DFT results

Compound; Case; Theory; Remark; Formation energy of the O-rich interface from the stoichiometric one, referenced to O2 at 0 K without correction [eV per O added]
Mo(110)/wz-Al0.67Sc0.33N(0001)/Mo(110) heterostructure under short-circuit conditions; 8 cation planes thick, ordered alloy with zigzag chains of the rarer cation, bcc Mo strained to fit the film, single domain, with 1/3 O added for each outermost cation at its top interface, polarized toward the top interface; r²SCAN+rVV10; "not checked against measurements; an interface reacted; includes any change in the interface's reconstruction"; -4.62
short-circuited Ru(0001)/HfO2(111)/Ru(0001) capacitor with a polar Pca2_1 film; 6 cation planes thick, hcp Ru strained to fit the film, abrupt single-domain model, polarization counted from cubic fluorite, with 1/2 O added for each outermost cation at its top interface, polarized toward the top interface; r²SCAN+rVV10; "not checked against measurements; includes any change in the interface's reconstruction"; -3.37
a shorted capacitor of polar (Pca21) Hf0.5Zr0.5O2 (001) between O-ended RuO2(100) electrodes; 8 cation planes thick, ordered alloy, rutile RuO2 strained to fit the film, abrupt single-domain model, polarization counted from cubic fluorite, with 1 O added for each outermost cation at its top interface, polarized away from the top interface; spin-polarized r²SCAN+rVV10 on geometries relaxed without spin; "not checked against measurements; an energy is sensitive to spin; the reference film became distorted at an interface; includes any change in the interface's reconstruction"; 0.62